With HSE, we obtain for W replacing Hf near the interface of an amorphous HfO2 layer on amorphous SiO2 (z = 0.3 Å into a-HfO2 (z = 0 at interface 2), bonding neighbors: 7 O) (remark: one site in one model; not converged with the cell's size; this method missed its lab check) a +2/+1 CTL referenced to the VBM of amorphous HfO2 of 2.57 eV, an E_CBM(a-HfO2) − ε(+2/+1) of 2.99 eV, a +2/+1 CTL referenced to the VBM of amorphous SiO2 of 3.03 eV, an E_CBM(a-SiO2) − ε(+2/+1) of 4.44 eV, a +1/0 CTL referenced to the VBM of amorphous HfO2 of 3.24 eV and an E_CBM(a-HfO2) − ε(+1/0) of 2.31 eV.